We ran r²SCAN on an O atom (bonded to 1 In, 1 Ga and 2 Zn; 2.50 Å from the defect) at interstitial H (charge -1; as a hydroxyl; nearest metals In at 2.3 Å, Zn at 2.5 Å, In at 2.6 Å, Zn at 2.8 Å and In at 2.9 Å) in non-crystalline In–Ga–Zn oxide with [In]:[Ga]:[Zn] = 4:2:3 (remark: such values missed their lab check; a learned potential made the glass; metals trap two of the electrons, and in HSE06 such forms are almost never as stable as charge +1; includes a lasting rearrangement of the glass) and found that its quadrupole coupling C_Q of ¹⁷O is -2.86 MHz and its field-gradient asymmetry η is 0.80.

When Ca-Ti co-doped wurtzite AlN with 8.33% Ca and 8.33% Ti on the cation sites ((0001) film, equibiaxial strain -3%, one SQS realization, cell contents Al40Ca4Ti4N48) is calculated with PBEsol (remark: not checked against measurements), the lattice constant a is 3.092 Å and the lattice constant c is 5.139 Å.